First-principles data

gas-phase reaction SiF2I2 → SiF2 + I2 by ωB97M-V//PBE0-D3(BJ) (remark: not checked against measurements) => reaction enthalpy at 298 K 265.6 kJ/mol
the gas-phase reaction Zr(NHiPr)(NMe2)3 → ZrH(NMe2)3 + HN=CMe2 by CCSD(T)//PBE0-D3(BJ) (remark: not checked against measurements) => reaction enthalpy at 298 K 173.2 kJ/mol
gas-phase reaction Sb(OtBu)3 + H2O → Sb(OH)(OtBu)2 + tBuOH by CCSD(T)//PBE0-D3(BJ) (remark: not checked against measurements) => reaction enthalpy at 298 K 6.3 kJ/mol
gas-phase reaction AlMe2(iBu) → AlHMe2 + Me2C=CH2 by ωB97M(2)//PBE0-D3(BJ) (remark: not checked against measurements) => reaction enthalpy at 298 K 104.0 kJ/mol
vapor-phase conversion of TiI4 and AlH(CH3)2 into TiHI3 and Al(CH3)2I by exchange of ligands by PBE0-D3(BJ)//ωB97X-D3(BJ) (remark: not checked against measurements) => enthalpy of reaction at 298 K 12.9 kJ/mol
gas-phase formation of IrI(CO)3 and CH3CHCH2 from Ir(CH2CHCH2)(CO)3 and HI by protonolysis by PW6B95-D3(BJ)//ωB97X-D3(BJ) (remark: the same calculation in ωB97M-V missed its lab check on transition metals' reaction enthalpies) => enthalpy of reaction at 298 K -102.2 kJ/mol
gas-phase reaction ZnCl(OMe) → ZnHCl + HCHO by r²SCAN-D4//PBE0-D3(BJ) (remark: not checked against measurements) => reaction enthalpy at 298 K 105.1 kJ/mol
gas-phase reaction cyclo[C(CH(CH3)2)CH2CH2C(CH3)CHCH] → cyclo[C(C(CH3)2)CH2CHC(CH3)CHCH] + H2 by ωB97M(2)//PBE0-D3(BJ) (remark: not checked against measurements) => reaction enthalpy at 298 K 113.1 kJ/mol
the gas-phase ligand exchange TiI4 + BH3 → TiHI3 + BH2I by r²SCAN-D4//ωB97X-D3(BJ) (remark: not checked against measurements) => enthalpy of reaction at 298 K 102.9 kJ/mol
the gas-phase reaction IrH(PF3)4 → IrH(PF3)3 + PF3 by CCSD(T)//PBE0-D3(BJ) (remark: not checked against measurements) => reaction enthalpy at 298 K 161.0 kJ/mol
gas-phase reaction CH3CN → CH2CN + H by ωB97M(2)//PBE0-D3(BJ) => reaction enthalpy at 298 K 406.0 kJ/mol
gas-phase reaction GeCl3(NEtMe) → GeCl3(NHMe) + C2H4 by r²SCAN-D4//PBE0-D3(BJ) (remark: not checked against measurements) => reaction enthalpy at 298 K 83.9 kJ/mol
gas-phase reaction Al(CH3CH(CH2)CH3)2I → AlH(CH3CH(CH2)CH3)I + CH3C(CH2)CH3 by rev-vdW-DF2//PBE0-D3(BJ) (remark: the same calculation in ωB97M-V missed its lab check) => reaction enthalpy at 298 K 100.0 kJ/mol
the gas-phase reaction Al(CH3CH(CH2)CH3)2(Me-amd) → Al(CH3CH(CH2)CH2)(Me-amd) + CH3CH(CH3)CH3, Me-amd: N,N'-dimethylacetamidinate by PBE0-D3(BJ) (remark: not checked against measurements) => reaction enthalpy at 298 K 92.3 kJ/mol, ΔrS(298 K, 1 bar) 155 J/(mol K)
gas-phase reaction AlI3 + H2O → AlI2(OH) + HI by CCSD(T)//PBE0-D3(BJ) (remark: not checked against measurements) => reaction enthalpy at 298 K 7.5 kJ/mol
the gas-phase reaction Ga(iBu)Cl2 → GaHCl2 + Me2C=CH2 by ωB97M-V//PBE0-D3(BJ) (remark: not checked against measurements) => reaction enthalpy at 298 K 108.8 kJ/mol, ΔG (298 K, 1 bar) 59 kJ/mol, ΔG (500 K, 1 bar) 23 kJ/mol, ΔG (700 K, 1 bar) -13 kJ/mol
gas-phase reaction Ag(acac) + H2O → Ag(OH) + Hacac, acac: acetylacetonato by CCSD(T)//PBE0-D3(BJ) (remark: not checked against measurements) => reaction enthalpy at 298 K 93.7 kJ/mol
the gas-phase reaction Al(N(CH3)2)2(CH3) → AlH(N(CH3)2)(CH3) + CH3NCH2 by r²SCAN+rVV10//PBE0-D3(BJ) (remark: the same calculation in ωB97M-V missed its lab check) => reaction enthalpy at 298 K 173.4 kJ/mol
the gas-phase reaction ZrCl3(NHiPr) → ZrHCl3 + HN=CMe2 by ωB97M-V//PBE0-D3(BJ) (remark: not checked against measurements) => reaction enthalpy at 298 K 211.3 kJ/mol, ΔG (298 K, 1 bar) 159 kJ/mol, ΔG (500 K, 1 bar) 122 kJ/mol, ΔG (700 K, 1 bar) 84 kJ/mol
gas-phase reaction CH3CH(OH)CH2NCH2 → CH3CH(CH2)OH + CH2N by ωB97M-V//PBE0-D3(BJ) (remark: not checked against measurements) => reaction enthalpy at 298 K 317.9 kJ/mol
gas-phase reaction Al(dmap)(CH3)2 → Al(CH3N(CH2)CH2CH(CH3)O)(CH3) + CH4, dmap: 1-dimethylamino-2-propoxide by optB88-vdW//PBE0-D3(BJ) (remark: not checked against measurements) => reaction enthalpy at 298 K 94.9 kJ/mol
gas-phase oxidative addition of HI to PtCl2(CO)2 to form PtHCl2I(CO)2 by PBE0-D3(BJ)//ωB97X-D3(BJ) (remark: the same calculation in ωB97M-V missed its lab check on transition metals' reaction enthalpies) => enthalpy of reaction at 298 K 77.7 kJ/mol
the gas-phase reaction In(OiPr)3 + H2O → In(OH)(OiPr)2 + iPrOH by PBE0-D3(BJ) (remark: not checked against measurements) => reaction enthalpy at 298 K 6.6 kJ/mol, entropy change of the reaction at 298 K and 1 bar 49 J/(mol K)
the gas-phase reaction TeH(tBu) → TeH2 + Me2C=CH2 by ωB97M(2)//PBE0-D3(BJ) (remark: not checked against measurements) => reaction enthalpy at 298 K 83.3 kJ/mol